Computed values

At the r²SCAN level, B82 Ni$_{2}$In shows a unit-cell edge length a of 4.268 Å, a lattice parameter c of 5.190 Å, a density of 9.418 g/cm3, an average nearest-neighbor distance of 2.508 Å and a min. NN distance for Ni of 2.464 Å. In experiments on it, a = 4.179, c = 5.131 Å (ε, NiAs (B8) type, 33.3 at.% In).
According to PET-OMat-S (machine-learned potential), CoNi3 (I4/mmm) has a volume per atom of 10.8 Å³/atom.